Computed values

| Compound | Symmetry | Case | Theory | Remark | Result |
|---|---|---|---|---|---|
| gas-phase reaction [VCl4]2 → 2 VCl4 | - | - | ωB97M-V//PBE0-D3(BJ) | not checked against measurements; spin-contaminated; a ground state's spin is unsure; the dimer is a loose pair | ΔH_diss at 298 K 11.4 kJ/mol; Gibbs free energy of reaction at 298 K and 1 bar -33 kJ/mol; Gibbs free energy of reaction at 500 K and 1 bar -68 kJ/mol; Gibbs free energy of reaction at 700 K and 1 bar -104 kJ/mol |
| Si(001)-2x1:Cl | - | reaction SiH4(g) + Cl* → H* + SiH3Cl(g) (exchange with a surface group; the two bonds swap partners) at a surface Si atom, 2.36 nm² slab cell | transition-state theory on RPBE//r2SCAN+rVV10 | not checked against measurements | log rate (base 10, s⁻¹ per free site) with the gas at 1 Torr as the initial state, at 400 °C -13.5; log rate (base 10, s⁻¹ per free site) with the gas at 1 Torr as the initial state, at 600 °C -9.7; log rate (base 10, s⁻¹ per free site) with the gas at 1 Torr as the initial state, at 800 °C -7.2; log rate (base 10, s⁻¹ per free site) with the gas at 1 Torr as the initial state, at 1000 °C -5.5 |
| Ni(cyclo[C(CHCH3)CHCHCHCH]) adsorbed on Al/Ni-terminated NiAl(110) precovered with 2.1 I per nm² | - | simulation cell of 0.94 nm² in the surface plane | optB88-vdW//rev-vdW-DF2 | the same calculation in rev-vdW-DF2 missed its lab check on clean surfaces | energy of formation from Ni(s), CH4(g) and H2(g) 6.64 eV; E_ads − E_ads(clean surface), positive if weaker -0.13 eV |
| amorphous Si3N4 with 4.3 NH2 and 4.3 NH per nm² | - | O atom (bonded to O, and to N of the surface) of intact adsorbed O3, coverage 0.86 per nm² | r2SCAN ΔSCF on r2SCAN+rVV10 geometries | not checked against measurements; one small patch, and a learned potential made the glass; the surface is metastable, as it has a lower form; at best metastable, as a reacted form is lower | O 1s core-level shift in the initial-state approximation (referenced to O bonded to O in gas-phase O3) -1.33 eV |
| TiN(100) (clean surface) | - | reaction Mo(NMe2)4 → C8H23MoN4* + H* (by C-H scission, on the surface's metal atoms; Mo(NMe2)4 = tetrakis(dimethylamido)molybdenum) at a full inhibitor layer of bis(dimethylamino)dimethylsilane (bound by SiMe2(NMe2)2 → SiC4H12N* + C2H6N*; 1.1 per nm²), 1.78 nm² surface unit cell, gas-phase pressure of 10 Pa | transition-state theory on optB88-vdW//r2SCAN+rVV10 | not checked against measurements; assumes that the H is carried off; its electronic state is in doubt; other bonds change too; with estimated vibrations | log10 of the net rate per site in s⁻¹ at 150 °C, ignoring competing reactions -16.8; log10 of the net rate per site in s⁻¹ at 250 °C, ignoring competing reactions -14.9; log10 of the net rate per site in s⁻¹ at 350 °C, ignoring competing reactions -13.5 |
| monoclinic (P21/c) ZrO2 with La on 6.25% of the cation sites and H on 3.12% of the anion sites | - | stress-free, one quasi-random Zr30La2O62H2 cell | r2SCAN+rVV10 | - | H effective coordination number 2.9; mean bond length of hydrogen atoms 2.089 Å |
| Si–Si bond breaking by F⁻ attack on SiH(SiH3)(OH)-SiH3 in water (cluster model for Si) | - | associative attack at 1 molar etchant, with 3 more water molecules included explicitly | r2SCAN-D4/SMD//B3LYP-D4 | this method missed its lab check | free energy of the pre-reaction complex with respect to the isolated reactants at 25 °C 15.6 kJ/mol; ΔG_TS1 relative to the sum of the isolated reactants (Si–F bond making, T = 25 °C) 41.9 kJ/mol; Gibbs energy change from the separated reactants to the first intermediate (adduct) at 25 °C 34.8 kJ/mol; ΔG(IM2) relative to isolated reactants (bond cleaved, new group on central atom, T = 25 °C) 46.0 kJ/mol; G(product complex) − G(separated reactants) at 25 °C -60.2 kJ/mol |
| HBr/a-InGaZnO4 (coverage 6.0 nm⁻², clean starting surface) | - | lateral cell area of 1.16 nm² | r2SCAN+rVV10 | a rebuilt layer, which a real surface needn't reach; from a provisional projection; one patch of a glass that a learned potential made | baseline mean ICOHP per surviving Ga–O back bond, prior to modification, surface Ga that goes on to bond 1 added Br -6.00 eV; final-state average ICOHP of the unbroken back bonds to O of surface Ga atoms having 1 added Br neighbours -5.78 eV |
| Ge in place of one Al atom 2.1 Å below the Al/Ru-terminated RuAl(110) surface | - | - | RPBE on rescaled rev-vdW-DF2 geometries | the same calculation in rev-vdW-DF2 missed its lab check on pure metals | E_f(Ge_Al) with respect to solid Ge and Al 0.59 eV; E_seg (vs. equivalent site 4.2 Å deep, negative when this site is preferred) 0.04 eV |
| O-vacancy defect near the interface of an amorphous HfO2 film on amorphous InGaZnO4 | - | 0.5 Å into the amorphous InGaZnO4 from interface 2, total charge +1, reaction: H in the O vacancy → the vacancy + H on a nearby anion | HSE06 + transition-state theory with a kT/h prefactor | one path at one site in one model; the products have a lower arrangement; not checked against measurements | log10 kr (s⁻¹, ZPE-corrected, T = 125 °C) 8.2; log10 kr (s⁻¹, ZPE-corrected, T = 400 °C) 10.4 |
| isolated slab of 8 cation layers cleaved from bulk rutile TiO2 (P42/mnm) along the (100) plane | - | adsorbate-free | HSE06 on r2SCAN+rVV10 geometries | not checked against measurements; the k-mesh can miss a band edge | ionization energy averaged over both surfaces 8.59 eV; EA (average of both surfaces) 4.98 eV; computed bandgap energy (counting any surface states) 3.61 eV |
| a-InGaZnO (In:Ga:Zn = 1:3:6) | - | O atom (bonded to 1 Ga and 3 Zn; 2.58 Å from the defect) at an O vacancy holding two H (charge +2; as one H on metal and a hydroxyl; the missing O was bonded to 1 Ga and 3 Zn; nearest metals Ga at 1.8 Å, Zn at 2.1 Å, Zn at 2.3 Å, Zn at 2.8 Å and Zn at 3.3 Å) | HSE06 on r2SCAN geometries | such values missed their lab check; a learned potential made the glass; the structure isn't a minimum in HSE06 | ¹⁷O quadrupole coupling constant (C_Q) 3.95 MHz |
| a-InGaZnO (In:Ga:Zn = 4:2:3) | - | O atom (bonded to 1 In and 2 Ga; 3.31 Å from the defect) at an O vacancy holding two H (charge 0; as two H on metals; the missing O was bonded to 3 In; nearest metals In at 1.9 Å, In at 2.2 Å, In at 2.3 Å, Zn at 2.9 Å and Zn at 3.2 Å) | HSE06 on r2SCAN geometries | such values missed their lab check; a learned potential made the glass | ¹⁷O quadrupole coupling constant (C_Q) 5.66 MHz |
| bare Ru(0001) | - | ordered monolayer of the carboxylic acid C13H26O2 (R-COOH → RCOO* + ½ H2, R = dodecyl), 5.29 molecules per nm², 1 per cell | optB88-vdW on rev-vdW-DF2 geometries | not checked against measurements; noisy by about 0.05 eV | bare-surface work function Φ0 5.31 eV |
| hydroxylated monoclinic HfO2(-111) surface (2.3 terminal OH/nm², 2.3 bridging OH/nm²) | - | surface Hf atom (bonded to 6 O, and to N of the adsorbate; 1.5 Å below the adsorbate-free surface's top heavy atom) beside the adsorbed product of the step O-Hf(NEt2)3* + H2O → O-Hf(NEt2)2(OH)* + HNEt2 (earlier: Hf(NEt2)4 binds at O-H and loses NEt2 as HNEt2), θ = 0.76 nm⁻² | PBEsol ΔSCF on r2SCAN+rVV10 geometries | its lab check passed, but had no case like this; its calibration, in a metal, may not carry over; the product may have lower forms; less sure for a transition metal in a compound | binding energy Eb of the hafnium 4f7/2 level with respect to the vacuum level of the surface without adsorbates (calibrated to one measured line) 21.05 eV |
| the reaction AlH(CH3)Cl* → Al(CH3)Cl* + H* on Al/Co-terminated CoAl(110) | - | - | harmonic transition-state theory on rev-vdW-DF2 | this method missed its lab check on barriers | log10 of the backward rate constant in site⁻¹ s⁻¹ at 300 °C and unit coverages 11.2; log10 of the reactive sticking probability at 300 °C 0.0 |
| single gallium atom substituted into the tungsten lattice 3.1 Å beneath the (100) face | - | - | rev-vdW-DF2 | - | Ga height above the topmost atoms of the clean surface -3.11 Å; off-site relaxation distance of gallium 0.04 Å; nearest-neighbor Ga–W distance 2.72 Å; Bader charge of the gallium atom 0.01 e; maximal displacement magnitude among host atoms 0.08 Å |
| interstitial hydrogen in amorphous indium gallium zinc oxide (In:Ga:Zn = 1:3:2) | - | defect charge -1, hydroxyl bridging Ga and Zn via its O, with bonds of 1.96 and 2.21 Å respectively, H to next O 2.44 Å | r2SCAN | a learned potential made the glass; this method's wavenumbers just missed their lab check | harmonic O-H stretching frequency 3723 cm-1; O–H bond length 0.966 Å; q_Bader(H) 0.56 e |
| the gas-phase dissociative electron attachment e⁻ + OH → O + H⁻ | - | - | PBE0-D3(BJ)//ωB97X-D3(BJ) | not checked against measurements | thermochemical threshold Eth(0 K) 3.73 eV |
| electron-impact ion-pair formation from gas-phase GaF2(OH) yielding GaF2⁺ and OH⁻ | - | - | B2GP-PLYP-D3(BJ)//ωB97X-D3(BJ) | not checked against measurements | thermochemical threshold Eth(0 K) 11.74 eV |
| SiOₓ (amorphous, x = 1.75, cell formula Si40O70) | - | reaction Si-O + NH3 → Si-NH2 + H-O of one molecule with one Si-O bond, single site chosen for a low-energy product: bond length 1.63 Å, Si under attack with 4 O neighbors, departing O with 2 Si neighbors and a bond angle of 139° | r2SCAN on r2SCAN+rVV10 geometries | not checked against measurements; the glass is a bond-switching model | energy of the pre-reaction complex relative to the gas-phase molecule and the bare glass -0.19 eV |
| ZnO | - | complex formed by Al substituting for Zn and Mg substituting for Zn, charge +1, atom: O with 1 Al at 1.79 Å, 1 Mg at 2.01 Å and 2 Zn at 2.05 Å, 1.8 Å from the defect | r2SCAN ΔSCF | such values missed their lab check | ΔBE(O 1s) vs. defect-free bulk 1.06 eV; O 1s initial-state CLS vs. defect-free bulk 0.60 eV; screening contribution to the O 1s binding-energy shift with respect to the pristine crystal 0.46 eV |
| beta-Ga2O3 | C2/m | C on O's site, charge +1, spin 1/2, on the O site with 3 Ga at a mean 1.87 Å, about Cs symmetry, nucleus: O with 3 Ga at 1.84 to 1.96 Å, 3.2 Å from the atom with the most spin, mean of 2 alike | HSE06 | this charge is never the stable one | PAW-sphere p spin population of the atom 0.022 electrons |
| amorphous ternary oxide containing gallium and zinc in a mole ratio of 2 to 1 | - | O atom (bonded to 2 Ga and 1 Zn; 3.26 Å from the defect) (the higher in shift of 2 such) at an O vacancy (charge +2; the missing O was bonded to 3 Ga; nearest metals Ga at 2.4 Å, Ga at 2.5 Å, Ga at 2.6 Å, Ga at 2.8 Å and Zn at 3.0 Å) | r2SCAN | not checked against measurements; a learned potential made the glass; includes a lasting rearrangement of the glass; without the cell's charged background, about 0.2 eV higher per unit of positive charge; with the core hole its sign may differ | O 1s BE shift (initial state only) vs. mean O BE of the defect-free film -0.46 eV; initial-state ΔBE(O 1s) vs. the same atom without the defect 0.01 eV |